First-principles data

With r2SCAN+rVV10, we obtain for Co3Al2 [I4/mmm] a magnetic moment of 0.6 μB per atom.